First-principles data

[r²SCAN] ordered In0.5Ga0.5N in R3m, (11-20) facet, 10.2 Å film (remark: doubtful: it includes the strain energy of another functional's geometry): surface energy γ = 1.44 J m⁻²